We ran r²SCAN on HSE06 geometries on Ge on N's site in wurtzite GaN (space group P63mc) (charge 0, spin 1/2, about C1 symmetry, nucleus: Ga with 4 N at 1.93 to 1.95 Å, 4.94 Å from the atom with the most spin) and found that its ⁶⁹Ga quadrupole coupling constant is -3.97 MHz and its Voronoi spin population of the atom is 0.006 electrons.